Computed values

## c-diindium trioxide, defect pair of N replacing O and N replacing O, charge +3, spin 1/2, about C1 symmetry, nucleus: In with 5 O at 2.09 to 2.18 Å, 3.58 Å from the atom with the most spin
PBEsol on HSE06 geometries results
remark: the isotropic part lacks core polarization
isotropic hyperfine coupling constant a_iso for ¹¹⁵In: 24.7 MHz
¹¹⁵In dipolar hyperfine coupling T (A∥ = A_iso + 2T): 2.69 MHz

## monoclinic InGaZnO4 (indium gallium zinc oxide) (P2/m, #10), N replacing O, Ga and Zn ordered in rows, charge 0, spin 1/2, on the O site with 2 Ga and 2 Zn at a mean 2.03 Å, about Cs symmetry, nucleus: In with 6 O at 2.14 to 2.22 Å, 3.22 Å from the atom with the most spin
PBEsol on HSE06 geometries results
remark: the isotropic part lacks core polarization
isotropic hyperfine coupling constant a_iso for ¹¹⁵In: -20.7 MHz
¹¹⁵In dipolar hyperfine coupling T (A∥ = A_iso + 2T): -0.14 MHz